gallium incorporated at one Si lattice site 0.4 Å beneath the ZrSi2(021) surface (Si-terminated), axes c < a < b
functional: rev-vdW-DF2
remark: this method missed its lab check on pure metals
substitution energy of Ga for Si (Ga referenced to gas-phase GaH3 minus 3/2 H2, Si to solid Si): -1.41 eV
E_seg (vs. equivalent site 5.3 Å deep, negative when this site is preferred): -0.17 eV

4H-carborundum, Ag interstitial, 4H polytype, charge 0, spin 1/2, about Cs symmetry, nucleus: C with 3 Si at 1.77 to 1.85 Å and 1 Ag at 2.00 Å, 3.34 Å from the atom with the most spin
functional: r2SCAN on HSE06 geometries
remark: this charge is never the stable one; in a test radical the isotropic part was over 25% off the all-electron value
¹³C Fermi contact term a: 9.31 MHz
¹³C anisotropic hyperfine parameter b (A∥ = a + 2b): 6.22 MHz